LiCd$_{2}$InTe$_{4}$ (I-42m)
functional: r2SCAN+rVV10
formation energy: -0.64 eV per atom

tetragonal Ti₄AlBi₂ (#140)
functional: r²SCAN
formation energy: -0.33 eV per atom

BaY$_{4}$O$_{6}$ (Cmcm)
functional: r²SCAN
formation energy: -3.33 eV per atom

α-Cd$_{3}$TeO$_{6}$
functional: r²SCAN
formation energy: -1.31 eV per atom

MnP-type ZrTe
functional: r²SCAN
formation energy: -1.01 eV per atom

Sc$_{2}$CO (R-3m)
functional: r2SCAN+rVV10
formation energy: -2.17 eV per atom

Gd$_{2}$OsAg (P4/mmm)
functional: r²SCAN
formation energy: -0.24 eV per atom

ScInN$_{2}$ (Pna2$_{1}$)
functional: HSE
formation energy: -0.85 eV per atom

HgP (C2/m)
functional: r²SCAN
formation energy: 0.09 eV per atom

Ti$_{2}$V$_{2}$C$_{3}$ (R-3m)
functional: r²SCAN
formation energy: -0.80 eV per atom

MoZn$_{3}$ (Pm-3m)
functional: r²SCAN
formation energy: -0.08 eV per atom

hexagonal elpasolite Cs$_{2}$NaCrF$_{6}$
functional: r2SCAN+rVV10
formation energy: -3.20 eV per atom

Ta2PtC (P63/mmc)
functional: r²SCAN
formation energy: -0.67 eV per atom

Sc$_{3}$SbSe$_{2}$ (C2/c)
functional: r²SCAN
formation energy: -1.56 eV per atom

SrCO2 (Imm2)
functional: r²SCAN
formation energy: -1.86 eV per atom

Na$_{6}$Fe(SO$_{4}$)$_{4}$ (P2$_{1}$/c)
functional: r2SCAN+rVV10
formation energy: -1.91 eV per atom